Computed values

PET-OMat-S (machine-learned potential) predicts that monoclinic RbAuTeSe$_{2}$ (C2/c) has a Debye temperature from elastic constants of 108.9 K.
PET-OMat-S+D3(BJ) (machine-learned potential) predicts that K2HgBrCl3 (Cm) has a Debye temperature from elastic constants of 139.7 K.
DFT-PBEsol predicts that SrLaAgS3 (C2/m) has a Debye temperature from elastic constants of 268.1 K.
DFT-PBEsol gives monoclinic Sb$_{2}$SO$_{6}$ (C2/c) a Debye temperature from elastic constants of 276.1 K.
DFT-PBEsol predicts that monoclinic Mg$_{3}$CdO$_{2}$S$_{2}$ (C2) has a Debye temperature from elastic constants of 344.6 K.
DFT-PBEsol gives hexagonal LaPdTe (P-6m2) a Debye temperature from elastic constants of 258.3 K.
DFT-r2SCAN gives monoclinic Y$_{2}$Co$_{2}$RhSi (C2/m) a Debye temperature from elastic constants of 354.3 K.
DFT-PBEsol gives tetragonal Zr$_{2}$MoAu (P4/mmm) a Debye temperature from elastic constants of 247.0 K.
DFT-PBEsol gives rhombohedral LaAuSi$_{2}$ (R-3m) a Debye temperature from elastic constants of 284.6 K.
DFT-PBEsol predicts that trigonal GaAlN$_{2}$ (P3m1) has a Debye temperature from elastic constants of 728.0 K.
DFT-r2SCAN predicts that tetragonal HfZrCB (P4/mmm) has a Debye temperature from elastic constants of 529.3 K.
DFT-PBEsol predicts that tetragonal Hf$_{2}$TaNi (P4/mmm) has a Debye temperature from elastic constants of 236.0 K.
PET-MAD-S 1.6+D3(BJ) (machine-learned potential) predicts that monoclinic B$_{4}$N$_{3}$P (Pm) has a Debye temperature from elastic constants of 1459 K.
DFT-HSE06 predicts that orthorhombic HfZrCo$_{2}$Zn (Imm2) has a Debye temperature from elastic constants of 274.8 K.
DFT-PBEsol gives Cs2Ni3Se4 (Fmmm) a Debye temperature from elastic constants of 152.0 K.
DFT-PBEsol predicts that monoclinic Sr$_{2}$N$_{2}$Cl (C2/c) has a Debye temperature from elastic constants of 304.4 K.
DFT-r2SCAN gives Mg4SeTe3 (Cmmm) a Debye temperature from elastic constants of 314.2 K.
Experimentally, Nb0.25Ta0.75 (alloy, Im-3m) has a Debye temperature of 260 K. DFT (LDA) gives tetragonal NbTa$_{3}$ (P4/mmm) a Debye temperature from elastic constants of 258.9 K.
DFT-PBEsol gives rhombohedral HgZn$_{4}$Te$_{5}$ (R3m) a Debye temperature from elastic constants of 199.2 K.
DFT-PBEsol predicts that Ga3BNSb3 (Amm2) has a Debye temperature from elastic constants of 298.7 K.
DFT-HSE06 predicts that tetragonal VZn$_{2}$Al (P4/mmm) has a Debye temperature from elastic constants of 510.6 K.
DFT-HSE06 predicts that orthorhombic TiNbGe$_{4}$ (F222) has a Debye temperature from elastic constants of 491.6 K.
DFT-PBEsol predicts that tetragonal K$_{2}$Mg$_{2}$SbP (P4mm) (1 + 1 superlattice) has a Debye temperature from elastic constants of 277.2 K.